r2SCAN+rVV10 run on CoCp(CO)2 adsorbed on bare In0.5Ga0.5As(110), 0.69 intact molecules per nm² (remark: the alloy is an ordered stand-in) finished: length of the shortest adsorbate-to-surface Co-In bond = 2.93 angstrom, largest change in Co–C bond distance upon adsorption = 0.038 angstrom, maximum change in C–C bond length upon adsorption = 0.022 angstrom